With DFT (r2SCAN), we obtain for the (110) facet of EuHfF$_7$ (space group P2$_1$) (remark: may be polar) a γ$_{surf}$ of 0.50 J m-2.
Calculations on TiSn$_3$O$_5$ (space group I4/mmm) with r2SCAN+rVV10 yield a density of 5.33 g/cm³, a ΔE vs. competing phases of 266 meV/atom and an atomization energy per atom of 5.12 eV per atom.
Calculations on inverse perovskite Ca$_3$SnO with DFT (r2SCAN) yield an incompressibility of 60 GPa.
With DFT (r2SCAN), we obtain for the (0001) facet of ordered NiSe$_{0.25}$S$_{0.75}$ (space group P$\bar{6}$m2) an electron work function of 5.52 eV.
With DFT (r2SCAN), we obtain for KNaTiF6 (space group P63/mmc) a mean atomic volume of 15.3 Å³/atom.
Calculations on Sr$_{21}$Bi$_8$Br$_{18}$ (space group Fm$\bar{3}$m) with HSEsol yield a net magnetic moment μ of 0.00 Bohr magnetons per atom.
With r2SCAN+rVV10, we obtain for Rh$_2$ZrS$_5$ (space group P$\bar{1}$) a density of 5.13 g/cm³, a ΔE vs. competing phases of 36 meV/atom and an atomization energy per atom of 5.17 eV per atom.
Calculations on GaMo$_3$N$_5$ (space group P2$_1$/m) with r2SCAN+rVV10 yield a net magnetic moment μ of 0.00 Bohr magnetons per atom.